| formula | symmetry | case | method | remark | result |
|---|---|---|---|---|---|
| reaction AuCl(NH3)(g) + e⁻ → Au(NH3)⁺(g) + Cl⁻(g) + e⁻ | - | - | r2SCAN-D4//ωB97X-D3(BJ) | not checked against measurements | thermochemical threshold energy at 0 K 7.83 eV |
| CO adsorbed on Mo(321) | - | 1.11 nm² surface supercell | rev-vdW-DF2 | - | mean adsorption energy per adsorbate (negative if bound) (16.2 per nm²) -1.56 eV |
| AlN (aluminium nitride) | P63mc | ordered substitutional alloy with Ga occupying 1/6 of the Al sites, wurtzite, charge-neutral Al5GaN6 supercell, space group P31m, uniaxial tension along [0001], other stress components relaxed | DFT (r2SCAN) | - | distance between the Ga-N neighbours that the load stretches most (at 12.5% tensile strain) 2.198 Å; distance between the Ga-N neighbours that the load stretches most (at 15% tensile strain) 2.332 Å; distance between the Ga-N neighbours that the load stretches most (at 16.2% tensile strain) 2.379 Å; distance between the Ga-N neighbours that the load stretches most (at 17.5% tensile strain) 3.793 Å |
| the gas-phase dissociation SnMe3(NH2)⁺ → SnMe2(NH2)⁺ + CH3 | - | - | ωB97M-V//ωB97X-D3(BJ) | not checked against measurements | dissociation energy at 0 K 0.88 eV |
| HfO2 | Pca21 | C migration by the vacancy mechanism, path: the lowest for long-range travel along one line, on O's site, paired with a vacancy of O, charge 0 | DFT (r2SCAN) | a rival form or path lies close; not checked against measurements | migration volume (positive if pressure raises the barrier) 4.9 Å³; slope of the migration barrier with tensile biaxial strain in the (001) plane -208 meV/%; slope of the migration barrier with tensile strain under uniaxial stress along [100] -89 meV/% |
| dissociative electron ionisation of an isolated SbH2Cl molecule giving neutral SbHCl, H⁺ and 2 outgoing electrons | - | - | ωB97M-V//ωB97X-D3(BJ) | not checked against measurements | thermochemical threshold energy at 0 K 16.12 eV |
| AlIr | Pm-3m | shear displacement of 1/2[1-11] across the (110) slip plane, εzz = +3% (z ∥ plane normal), enthalpy at the corresponding fixed σzz | RPBE on r2SCAN geometries | not checked against measurements | fault energy after the whole slip (relaxed only along the normal) 779 mJ/m² |
| clean W(110) surface | - | reaction Mo(NtBu)2(NMe2)2 → Mo(NtBu)2(NMe2)* + NMe2* (Mo(NtBu)2(NMe2)2 = bis(tert-butylimido)bis(dimethylamido)molybdenum) at a full inhibitor layer of butanal (bound by butanal → C4H7O* + ½ H2; 4.0 per nm²), less one molecule per cell,, lateral cell area 1.48 nm², under 10 Pa of gas | transition-state theory on rev-vdW-DF2//r2SCAN+rVV10 | not checked against measurements; the inhibitors move aside, over an unknown barrier; the product can fall back, so it assumes a further step that takes 1 s; with estimated vibrations | log10 of the net rate per site in s⁻¹, ignoring competing reactions (150 °C) -19.5; log10 of the net rate per site in s⁻¹, ignoring competing reactions (250 °C) -17.3; log10 of the net rate per site in s⁻¹, ignoring competing reactions (350 °C) -17.4 |
| bilayer WSe2 on monolayer MoSe2 with the stacking sequence AbA/BaB/AbA | - | sites labeled bottom to top, uppercase for anions and lowercase for cations, strained to the same lattice parameter | r2SCAN+rVV10 | not checked against measurements | share of the conduction band minimum on layer 2 from the bottom 0.00 %; share of the conduction band minimum on layer 3 from the bottom 0.00 % |
| a (001) superlattice of rock-salt MgO and BeO | - | 2 and 1 cation planes in turn, stress-free, space group Cc, pseudocubic axes a ≤ b | DFT-PBEsol | not checked against measurements; the rock-salt cell is probably only metastable; functionals give different forms of the rock-salt cell; functionals give different space groups | lattice constant a 4.178 Å; lattice constant b 4.227 Å; lattice constant c 4.126 Å; volume per formula unit 18.21 Å³; largest deviation of a cell angle from 90° 0.8 degrees |
| Σ39 (752)[-111] symmetric tilt grain boundary in CsCl-type RhAl | - | - | DFT (r2SCAN) | not checked against measurements | work of separation 2.87 J/m² |
| tantalum-doped 2H-MoTe2 (P63/mmc) at a doping level of 4.1×10²⁰ atoms/cm³ (3.12% Mo-site substitution) | - | layered bulk crystal, periodic neutral dopants, pristine r2SCAN+rVV10 cell, no SOC | r2SCAN on r2SCAN+rVV10 geometries | not checked against measurements | band velocity relative to the undoped band's (corrected for the array's band folding, at the Fermi surface) 0.98; spectral weight kept by the unfolded band (at the Fermi surface) 73 %; share of the band on Ta (at the Fermi surface) 4.8 %; share of the band on the replaced atom before doping (at the Fermi surface) 2.4 % |
| Ir grown on Ir(211) by thermal ALD from alternating exposures to (MeCp)Ir(cod) and H2O | - | doses: 10 Pa for 2 s then 100 Pa for 10 s, with 5 s purges, cod: 1,5-cyclooctadiene | a mean-field microkinetic model on optB88-vdW//rev-vdW-DF2 (worse than guessing on published processes) | this model missed its lab check; every site acts as a step edge in the model; the precursor already loosens a ligand as it lands; the model has no sink for the precursor's carbon, so any that stays limits growth; near this end, the cycles swing, perhaps falsely, and their mean is taken | lowest temperature of the ALD window (scanned from 50 to 400 °C) 300 °C |
| GaMe3 adsorbed on amorphous Si3N4 with 4.3 NH2 and 4.3 NH per nm² | - | coverage 0.86 per nm², intact | r2SCAN+rVV10 | one small patch, and a learned potential made the glass; the surface is metastable, as it has a lower form | net Bader charge on the adsorbate -0.10 e; vacuum level shift on adsorption 0.79 eV |
| gaseous Mo((CH3)3CN)2Cl2 | - | partial pressure 10 Pa in 100 Pa of N2 | unimolecular rate theory on r2SCAN-D4//PBE0-D3(BJ) | the same calculation in ωB97M-V missed its lab check on main-group rates | log10 of an upper bound on the total one-step unimolecular decomposition rate in s⁻¹ (100 °C) -12.2; log10 of an upper bound on the total one-step unimolecular decomposition rate in s⁻¹ (200 °C) -5.4; log10 of an upper bound on the total one-step unimolecular decomposition rate in s⁻¹ (300 °C) -0.9; log10 of an upper bound on the total one-step unimolecular decomposition rate in s⁻¹ (400 °C) 2.2; temperature at which an upper bound on the total one-step unimolecular decomposition rate reaches 0.01 s⁻¹ 275 °C |
| C2H2(ads) → 2 CH(ads) on Rh(111) with 15.9 preadsorbed Zn atoms per nm² | - | 1.01 nm² surface supercell | optB88-vdW//rev-vdW-DF2 | not checked against measurements | reaction energy (each species adsorbed separately) 2.00 eV |